Within optB86b-vdW, a two-layer HfSSe on ZrS<sub>2</sub> heterostructure in the AbC CaB stacking, with Se-Hf-S sequence from the bottom in the top layer (atomic planes listed from the bottom, A/B/C for anions, layers strained to share one in-plane unit cell) (remark: not checked against measurements) is found to have a dipole potential step (upper vacuum relative to lower vacuum) of 85.4 mV. Within ωB97M(2) with measured sublimation enthalpies and rev-vdW-DF2's formation energy of the solid, the reaction Ni(PF3)4(g) + SiH3Cl(g) → NiSi(s) + 4 PF3(g) + H2(g) + HCl(g) (remark: the same calculation in ωB97M-V missed its lab check) is found to have a change in enthalpy on reaction, ΔH, at 298 K of 3.28 eV. Within r²SCAN on r²SCAN+rVV10 geometries, a C atom (in C4H13N2Si; bonded to 2 H, N and C; one of 2 alike) of the adsorbed product of the step N-SiH2(NEt2)* + NH2 → N-SiH(NH2)(NEt2)* + H (earlier: SiH2(NEt2)2 binds at N-H and loses NEt2 as HNEt2) on β-Si<sub>3</sub>N<sub>4</sub> (0001) with surface densities of 6.0 nm⁻² for NH<sub>2</sub> and 6.0 nm⁻² for NH (surface coverage 0.67 nm⁻²) (remark: the product may have lower forms) is found to have a net Bader charge of the carbon atom in the ground state of 0.41 e, a Bader charge of C with the core hole (hole charge included) of -0.74 e, a gain in QTAIM electron population of the adsorbate due to the core hole (exaggerates the charge transfer) of 0.08 and a full span of initial-state C 1s XPS shifts within the set of like atoms (highest − lowest) of 0.19 eV. MoO<sub>2</sub>I<sub>2</sub>* → MoO<sub>2</sub>I* + I* on Mo(321) precovered with 16.2 B/nm² (slab area 1.11 × 10⁻¹⁴ cm² per cell) was studied in harmonic transition-state theory on optB88-vdW//rev-vdW-DF2 (remark: the same calculation in rev-vdW-DF2 missed its lab check on clean surfaces' barriers; it may split as it lands; the search may have missed a lower arrangement of the layer; no saddle was found on the path; may be too fast, as any rise to the separated fragments isn't counted), where its decadic logarithm of the forward rate coefficient in s⁻¹ at 200 °C equals 13.0, its decadic logarithm of the forward rate coefficient in s⁻¹ at 300 °C equals 13.1 and its decadic logarithm of the forward rate coefficient in s⁻¹ at 400 °C equals 13.1. the reaction Ru(EtCp)(dmpd)(g) + 38/3 O3(g) → Ru(s) + 14 CO2(g) + 10 H2O(g) (dmpd: 2,4-dimethylpentadienyl) was studied in RPBE//rev-vdW-DF2 (remark: this method missed its lab check, putting depositions too far uphill), where its ΔE<sub>elec</sub> of reaction equals -96.33 eV, its Gibbs reaction energy at 200 °C, all gases at 1 bar each equals -102.76 eV, its Gibbs reaction energy at 300 °C, all gases at 1 bar each equals -104.21 eV and its Gibbs reaction energy at 400 °C, all gases at 1 bar each equals -105.63 eV. Within RPBE on r²SCAN geometries, dissolved Os in HfC (Fm-3m) (rich limits set by the pure elements or spontaneous vacancies, ignoring other compounds) (remark: not checked against measurements) is found to have a Q<sub>int</sub> (equilibrium, Hf-rich, from the most stable site) of 6.70 eV and a Q<sub>int</sub> (equilibrium, C-rich, from the most stable site) of 7.82 eV. Within PBEsol ΔSCF on r²SCAN+rVV10 geometries, a C atom (in a molecule with no bond to the surface; bonded to 4 C) of intact adsorbed tBuCOOH on hydroxylated α-Al<sub>2</sub>O<sub>3</sub>(0001) surface with 15.3 bridging OH groups per nm² (surface coverage 0.73 nm⁻²) (remark: not checked against measurements) is found to have a core-level C 1s binding-energy shift (relative to C bonded to 4 C in gaseous tBuCOOH) of -1.16 eV. Within r²SCAN, an iron atom occupying a gallium lattice site neighboring hydrogen in an interstitial position in monoclinic gallia (Ga site surrounded by 6 O atoms averaging 2.00 Å away, m<sub>tot</sub>(q = +2) = 4 μB, m<sub>tot</sub>(q = +1) = 5 μB) (remark: the pair isn't bound at some charges; the host also self-traps holes; from an extrapolated curve; such barriers missed their lab check, and real ones can be far lower) is found to have a classical hole-capture energy barrier from the crossing of the configuration-coordinate curves, initial charge +1 of 0.17 eV and a nonradiative hole capture barrier in the Marcus approximation, charge state +1 before capture of 0.18 eV. The band of the antisymmetric Rh-C stretch of C bonded to O and three Rh (mixed with the skeletal bend at C bonded to O and three Rh; skeletal bend at Rh bonded to C and 9 Rh; 2 modes per cell) at the reacting site after the step CoCp(CO)2 → Co(C5H5)(CO)* + CO* on bare Rh(111) (1.0 nm² cell) was studied in r²SCAN+rVV10 (remark: not checked against measurements; the product may have lower forms), where its infrared band strength per cell for out-of-plane polarisation equals 0.0 km/mol. Boron in an interstitial position in alpha-quartz silicon dioxide (P3<sub>2</sub>21) (net magnetization 1 μB (q = 0), 0 μB (q = -1), metastable geometry for q = 0) was studied in DD-r²SCAN (remark: one charge is never the lowest (negative U); other motions may carry the capture; one vibration describes it poorly; such barriers missed their lab check, and real ones can be far lower), where its E<sub>b</sub> (Marcus), electron capture, q = 0 equals 0.78 eV. Within CCSD(T)//ωB97X-D3(BJ), the gas-phase dissociation ScH(iPr)2 → ScH(iPr) + iPr (remark: not checked against measurements) is found to have a ΔE<sub>diss</sub>(0 K) of 2.84 eV. isolated Ag(ads) at step B (triangular microfacet) of Al(111) was studied in transition-state theory on PBEsol with r²SCAN+rVV10's prefactor (remark: the same calculation in r2SCAN+rVV10 missed its lab check on barriers), where its hopping rate per path along the step edge, at its foot, at 25 °C equals 26000 s⁻¹, its hopping rate per path along the step edge, at its foot, at 100 °C equals 1e+06 s⁻¹, its hopping rate per path along the step edge, at its foot, at 250 °C equals 6.5e+07 s⁻¹ and its hopping rate per path along the step edge, at its foot, at 400 °C equals 6.6e+08 s⁻¹. Within detailed balance with unit sticking on optB88-vdW//rev-vdW-DF2, Al(N(CH3)2)3 adsorbed on Al/Cu-terminated θ-CuAl2(101) (remark: the same calculation in rev-vdW-DF2 missed its lab check on binding energies) is found to have a log10(k<sub>d</sub>/s⁻¹) for desorption at 200 °C of -7.0, a log10(k<sub>d</sub>/s⁻¹) for desorption at 300 °C of -2.5 and a log10(k<sub>d</sub>/s⁻¹) for desorption at 400 °C of 0.6. A Zn atom (bonded to 4 O; 2.53 Å from the defect) at an O vacancy (charge +2; the missing O was bonded to 1 In and 3 Zn; nearest metals Zn at 1.7 Å, Zn at 1.9 Å, Zn at 2.5 Å, In at 2.7 Å and Zn at 3.3 Å) in amorphous In-Zn oxide (In:Zn = 1:5) was studied in r²SCAN (remark: such values missed their lab check; a learned potential made the glass; includes a lasting rearrangement of the glass), where its ⁶⁷Zn quadrupole coupling constant (C_Q) equals 13.6 MHz and its electric-field-gradient (EFG) asymmetry η equals 0.88. interstitial O near the polar-face SiO<sub>2</sub>/4H-SiC interfaces, model 3 (0.7 Å into the amorphous SiO2 from interface 1, the Si face, (0001), of 4H-SiC against SiO2, bonded to 1 C + 1 Si at charge +2, bonded to 2 Si at charge -2) was studied in HSE (remark: one site in one model; one charge is only metastable; a charge may be bound only by the small cell; this method missed its lab check), where its E<sub>t</sub> − E<sub>v</sub> (0/-1), 4H-SiC equals 3.59 eV, its energy of the 4H-SiC CBM above the 0/-1 transition level equals -0.45 eV, its trap energy E<sub>T</sub> − E<sub>V</sub> for the 0/-1 transition, with respect to the a-SiO<sub>2</sub> valence band equals 6.13 eV, its energy from the 0/-1 transition level up to the amorphous SiO<sub>2</sub> CBM equals 1.34 eV, its E<sub>t</sub> − E<sub>v</sub> (-1/-2), 4H-SiC equals 3.73 eV and its energy of the 4H-SiC CBM above the -1/-2 transition level equals -0.59 eV. Within r²SCAN, Mo on an interfacial Si site (coincidence interface, Si-terminated CoSi<sub>2</sub>(111) / β-Si<sub>3</sub>N<sub>4</sub>(0001)) (solute coverage 1 atom per 0.49 nm², 4:1 coincidence cell, 0° rotation, Si<sub>3</sub>N<sub>4</sub> strained -1.2% and -1.2%) (remark: not checked against measurements; an idealized interface, with no sites tried inside the Si3N4; depends on the coverage, as the cell is narrow; the fracture surfaces are metastable) is found to have a free-surface segregation energy (substitutional, bulk CoSi<sub>2</sub> reference, solute on the CoSi<sub>2</sub> fracture face, negative = binding) of -0.41 eV. Within HSE, the oxygen vacancy with an added nitrogen atom near the interface of orthorhombic HfO<sub>2</sub>(100) deposited on amorphous SiO<sub>2</sub> (0.7 Å from interface 1, on the orthorhombic HfO<sub>2</sub> side) (remark: one site in one model; this method missed its lab check) is found to have an A<sub>iso</sub>(14N) of the atom with the highest spin population, q = 0 of 21.8 MHz. A carbon atom occupying an oxygen lattice site neighboring a magnesium atom occupying a hafnium lattice site in m-hafnium dioxide (charge -1, spin 1/2, on the O site with 3 Hf at a mean 2.08 Å, about C1 symmetry, nucleus: Hf with 7 O at 2.03 to 2.23 Å, 3.08 Å from the atom with the most spin) was studied in HSE (remark: this charge is never the stable one; the isotropic part lacks core polarization), where its ¹⁷⁷Hf A-tensor eigenvalue of smallest magnitude equals 31.1 MHz, its ¹⁷⁷Hf principal hyperfine coupling constant (middle by magnitude) equals 31.2 MHz and its ¹⁷⁷Hf HFC principal value A<sub>ii</sub> (greatest in magnitude) equals 36.8 MHz. the gas-phase reaction [Sr(NEt2)2]2 → 2 Sr(NEt2)2 was studied in ωB97M-V//PBE0-D3(BJ) (remark: not checked against measurements), where its Gibbs free energy of reaction at 700 K and 1 bar equals 72 kJ/mol. A fluorine atom occupying an oxygen lattice site neighboring a zirconium atom occupying a lanthanum lattice site in hexagonal lanthanum(III) oxide (P-3m1) (charge -1, spin 1/2, on the O site with 6 La at a mean 2.73 Å, about C1 symmetry, nucleus: La with 7 O at 2.31 to 2.78 Å, 6.68 Å from the atom with the most spin) was studied in HSE (remark: the cell is far too small for this state), where its ∫(ρ↑ − ρ↓) dV over the atom's Voronoi cell equals 0.004 electrons, its integrated d spin density inside the atomic PAW sphere equals 0.002 electrons and its f-electron spin density integrated over the atomic PAW sphere equals 0.002 electrons. missing As atom near the interface of an Al<sub>2</sub>O<sub>3</sub> film on In<sub>0.5</sub>Ga<sub>0.5</sub>As(110) (depth 9.1 Å into In<sub>0.5</sub>Ga<sub>0.5</sub>As from interface 2 (bottom In<sub>0.5</sub>Ga<sub>0.5</sub>As(110)/Al<sub>2</sub>O<sub>3</sub> interface), bonded to 2 Ga and 2 In) was studied in TASK (remark: one site in one model; shallow levels aren't counted), where its stable charge state q at E<sub>F</sub> = E<sub>V</sub> (In<sub>0.5</sub>Ga<sub>0.5</sub>As) equals 1 e and its stable charge state for the Fermi level at the In<sub>0.5</sub>Ga<sub>0.5</sub>As conduction band minimum equals -1 e. Within ωB97X-D3(BJ), the first-order saddle point along the gas-phase abstraction path from Pt(CH<sub>3</sub>)<sub>2</sub>(CO)<sub>2</sub> + CH<sub>3</sub> to Pt(CH<sub>2</sub>)(CH<sub>3</sub>)(CO)<sub>2</sub> + CH<sub>4</sub> (on the S = 1/2 spin surface) is found to have an unsigned imaginary frequency ν<sub>i</sub> of 1754 cm-1, a net Hirshfeld charge on the first reactant moiety of 0.02 e and an α minus β electron population on the first reactant's atoms of 0.48. Within ωB97M-V/SMD//B3LYP-D4, the cleavage of the Ga–O bond of [Ga(OH)<sub>3</sub>-OSi(OH)<sub>3</sub>]⁻ (a cluster model for gallium silicate) by HF<sub>2</sub>⁻ in water (microsolvated by 3 extra waters, 1 mol/L etchant, metal binds the entering ligand first) (remark: this method missed its lab check; continuum solvation is poor at so high a charge; the metal has fewer neighbors than in many solids, so may react far more easily than its film; the metal may hold too few waters; ωB97M-V's barriers on metals are below measured ones; forms with a further bridge, which can be much lower, were left out) is found to have a gas-phase electronic contribution to the activation free energy at 25 °C of 53.7 kJ/mol, an implicit-solvent correction to the activation free energy at 25 °C of -4.9 kJ/mol, a zero-point vibrational energy (ZPVE) contribution to the Gibbs energy of activation at 25 °C of -8.4 kJ/mol, a thermal enthalpy part of the Gibbs energy barrier at 25 °C of 3.2 kJ/mol and a ΔG‡ − ΔH‡ at 25 °C (entropic term, −TΔS‡) of -7.5 kJ/mol. Within r²SCAN+rVV10, a (0001) slab in vacuum with 7 cation layers cleaved from bulk wurtzite AlN (space group P6_3mc) (2×2 supercell, 3 × (OH⁻ on the +P face, H⁺ on the −P face), 1 Ga_Al per 33 Å² cell in the middle layers) (remark: not checked against measurements) is found to have a layer-resolved mean bond-vector change on doping, cation layer 7 from the positive polar surface of 0.00 Å. Within HISS, a nitrogen substitutional neighboring oxygen in an interstitial position in silicon-I (μ<sub>tot</sub>(q = +1) = 0 μB, μ<sub>tot</sub>(q = 0) = 1 μB) (remark: this method missed its lab check) is found to have a (+/0) charge transition level above the VBM of 0.34 eV and a (+/0) charge transition level below the CBM of 1.08 eV. A hafnium atom occupying an indium lattice site neighboring a native oxygen interstitial in bixbyite indium sesquioxide (Ia-3) (charge 0, spin 1/2, on the In site with 6 O at a mean 2.19 Å, about C1 symmetry, nucleus: In with 6 O at 2.09 to 2.22 Å, 3.8 Å from the atom with the most spin) was studied in PBEsol on HSE06 geometries (remark: this charge is never the stable one), where its ¹¹⁵In nuclear quadrupole coupling constant equals 139 MHz and its ∫(ρ↑ − ρ↓) dV over the atom's Voronoi cell equals 0.002 electrons. The etch step (*Ge)(*GeH)2GeF + HCl(g) → (*GeH)2GeClF + *GeH (HCl breaking the Ge-Ge back bond) on (110) surface of germanium with every outermost atom terminated by a single hydrogen atom (simulation box with 1.36 nm² in-plane area) was studied in HSE06-D3(BJ)//r²SCAN+rVV10 (remark: its k-points omit Γ, so the gap may be too wide), where its calculated E<sub>g</sub> of the thin slab before reaction, surface states included equals 2.48 eV, its pre-reaction highest occupied energy level of the slab with respect to vacuum equals -5.36 eV, its slab conduction band minimum (CBM) including surface states, relative to vacuum, before reaction equals -2.88 eV, its calculated electronic band gap of the thin slab in the transition structure, with surface states included equals 1.77 eV and its calculated bandgap of the thin slab with surface states in the adsorbed-product configuration equals 2.48 eV. An ordered monolayer of the carboxylic acid C3H6O2 (R-COOH → RCOO* + ½ H2, R = ethyl) on bare Ir(111) substrate (3.93 molecules per square nanometre, with 1 in the computational cell) was studied in optB88-vdW on rev-vdW-DF2 geometries (remark: not checked against measurements; a thicker slab probably binds a little more strongly), where its ΔE<sub>rxn</sub> per molecule (vs uncoated surface + gas, negative if favourable) equals -1.02 eV. extra O atom at an interstitial site near the amorphous HfO<sub>2</sub>/amorphous InGaZnO<sub>4</sub> interface (0.0 Å from interface 1 on the amorphous HfO<sub>2</sub> side, 2 O neighbours at q = +2, 1 Ga, 1 Hf and 1 Zn neighbours at q = -2) was studied in TASK (remark: one site in one model; includes a wider rearrangement of the stack; the defect moves or rebonds away from this site; not converged with the cell's size; its depth differs with its charge; the same calculation in HSE06 missed its lab check), where its Hubbard U of the defect level, U_eff, with q = -1 as the middle charge state equals -1.99 eV. Within DD-RSH-CAM, a cobalt atom occupying an aluminum lattice site in InAl<sub>3</sub>As<sub>4</sub> (P-43m) (ordered alloy) (remark: may be too deep; this method missed its lab check on levels) is found to have a FWHM at 300 K of the luminescence from electron capture by a centre of charge 0 of 0.20 eV. The band of the rock of CH2 bonded to C and N (mixed with the rock of CH3 bonded to C; the higher in wavenumber of 2 such; one mode per cell) at the reacting site before the step O-SiH2(NEt2)* + H2O → O-SiH2(OH)* + HNEt2 (earlier: SiH2(NEt2)2 binds at O-H and loses NEt2 as HNEt2) on amorphous InGaZnO4 with 6.9 OH per nm² (1.2 nm² cell) was studied in r²SCAN+rVV10 (remark: one small patch, and a learned potential made the glass), where its contribution of the assigned motion to the band equals 37 %. A palladium atom occupying an aluminum lattice site in In<sub>3</sub>AlAs<sub>4</sub> (P-43m) (ordered alloy) was studied in G₀W₀@r²SCAN + r²SCAN+rVV10 relaxation energies (remark: spin-orbit coupling matters here, and is left out; less sure for a partly filled d or f shell; not converged with the cell's size; not checked against measurements), where its (+/0) charge transition level above the VBM equals 0.33 eV.